DFT results

| Compound | Symmetry | Case | Functional | Minimum Al–Al distance at maximum stress among atoms that are neighbors in the unstrained crystal [Å] | Longest Al–Al bond length at peak stress (bonds as defined in the unstrained crystal) [Å] | min. Al-Sc distance at max. stress (neighbors defined at zero strain) [Å] | Length of the longest original Al–Sc bond at the stress maximum [Å] |
|---|---|---|---|---|---|---|---|
| scandium trialuminide | Pm-3m, #221 | L12 phase, under P = 4 GPa, shear on the (111) plane in the [11-2] direction, remaining stress components relaxed, shear stress and strain referred to the hydrostatically compressed state | DFT-r2SCAN | 2.81 | 3.19 | 2.81 | 3.19 |